First-principles data

Crystal	Space group	System	Functional	Remark	Result
ZnO	-	complex of Cu replacing Zn and S replacing O, charge +2, spin 1/2, about C1 symmetry, nucleus: Cu with 2 O at 1.82 Å, 1 S at 2.18 Å and 2 Zn at 2.59 to 2.72 Å, part of the defect and with the most spin	PBEsol on HSE06 geometries	transition-metal guests' couplings missed their lab check; much of the isotropic part may be the PAW potential's error; the orbital term is left out, and may be large	isotropic ⁶³Cu hyperfine coupling a 19.9 MHz
ordered In0.75Al0.25As	P-43m	Li replacing In, alloy with ordered site occupancies	r2SCAN+rVV10	-	Bader charge of the Li atom (defect charge 0) 0.86 e; Bader charge of the Li atom (defect charge -1) 0.86 e; Bader charge of the Li atom (defect charge -2) 0.85 e
a-SiO_x with x = 1.75 (simulation cell: Si40O70)	-	one NH3 molecule, lowest-energy solute site in one amorphous cell, centred 2.44 Å from the nearest atom of the solute-free host, minimum solute–host separation r(N–Si) = 2.13 Å	PBE0-D3(BJ) on r2SCAN+rVV10 geometries	not checked against measurements; the glass is a bond-switching model	solution energy (from the free gas, negative if bound) -0.74 eV
gas-phase ion-pair formation e⁻ + YCp2(SiH3) → YCp(SiH3)⁺ + Cp⁻ + e⁻	-	-	B2GP-PLYP-D3(BJ)//ωB97X-D3(BJ)	not checked against measurements	thermochemical threshold energy at 0 K 8.55 eV